triclinic As₂I₄ (diarsenic tetraiodide) in P1̄ by HSE06 -> calculated least direct gap 2.57 eV
trigonal Sr₂SeI₂ in P3̄m1 by r²SCAN+rVV10 -> calculated least direct gap 3.88 eV
trigonal ZnLi₂S₂ in P3m1 by r²SCANh -> calculated least direct gap 3.40 eV, density 2.89 g/cm³
Zr2WO7 in P-1 by PBE -> calculated least direct gap 2.80 eV
tetragonal LuSF in P4/nmm by r²SCANh -> calculated least direct gap 2.40 eV, density 8.18 g/cm³ [lab value: LuSF (hexagonal β, P63/mmc): density = 6.73 g/cm³ (X-ray density)]
trigonal Pa₂InBa₂CsO₉ in P3̄m1 by HSE06 -> calculated least direct gap 5.10 eV
tetragonal Mn₅Sr₂As₄F₂ in P4̄m2 by r2SCAN -> calculated least direct gap 0.90 eV
orthorhombic TiNa₂O₃ in Cmc2₁ by HSE06 -> calculated least direct gap 5.97 eV, density 2.67 g/cm³ [lab value: TiNa2O3 (phase not stated): density = 3.19 g/cm³]